Calculated properties

Formula & Space group & System & Theory & Remark & Result \\
\hline
AlOs & Pm-3m, cubic & Cl interstitial migration, highest-energy TS for 3D migration, Cl coordination: 3 Al + 2 Os & r2SCAN & - & minimum Cl-Al distance 2.08 Å; minimum Cl-Os distance 2.17 Å; distance between the Cl atom and the closest Os site of the perfect lattice 1.59 Å; jump length λ of the chlorine atom 1.28 Å \\
Ni-site Cl in the Σ5 (210)/[001] symmetric tilt GB of NiAl with the CsCl structure & - & solute concentration per unit boundary area: 2.73 nm⁻² & r2SCAN & the solute changed the boundary's structure & shortest Cl–Al interatomic distance 2.27 Å; shortest Cl–Ni interatomic distance 2.76 Å; Cl solute Bader net charge -1.10 e; grain boundary expansion relative to the clean boundary, measured along the boundary normal 0.38 Å \\
Mo-terminated A15 Mo3Al(001) / 8.2 Cl atoms per nm² / AlMo2-terminated A15 Mo3Al(001) junction & - & written bottom/top, parallel close-packed rows & r2SCAN & an idealized interface; a lower structure may exist & shortest Cl–Al interatomic distance 2.33 Å; shortest Cl–Mo interatomic distance 2.38 Å \\
Cl substituting for Cu at the (211) twin boundary in θ-CuAl2 & - & solute concentration per unit boundary area: 2.71 nm⁻² & r2SCAN & may include another fault beside the boundary; the solute changed the boundary's structure & shortest Cl–Al interatomic distance 2.35 Å; Cl solute Bader net charge -1.11 e; grain boundary expansion relative to the clean boundary, measured along the boundary normal 0.27 Å \\
RhAl (rhodium aluminide) & Pm-3m, cubic & Cl bound to the Rh vacancy, Cl with 8 Al and 5 Rh neighbors & r2SCAN & - & minimum Cl-Al distance 2.44 Å; minimum Cl-Rh distance 2.62 Å; d(Cl–V_Rh) with the vacancy at the nearest ideal Rh site 0.46 Å \\
Al3Sc (scandium trialuminide) & Pm-3m, cubic & Cl interstitial migration, highest TS for 3D diffusion, Cl coordination: 3 Al + 2 Sc, off-lattice host Al & r2SCAN & - & minimum Cl-Al distance 2.14 Å; minimum Cl-Sc distance 2.40 Å; d(Cl–V_Al) with the vacancy at the nearest ideal Al site 1.40 Å; jump length λ of the chlorine atom 2.05 Å \\
AlIr & Pm-3m, cubic & Cl interstitial migration, highest-energy TS for 3D migration, Cl coordination: 4 Al + 2 Ir & r2SCAN & the real crystal is probably full of vacancies, unlike this ideal one & minimum Cl-Al distance 2.08 Å; minimum Cl-Ir distance 2.13 Å; distance between the Cl atom and the closest Ir site of the perfect lattice 1.57 Å; jump length λ of the chlorine atom 1.05 Å \\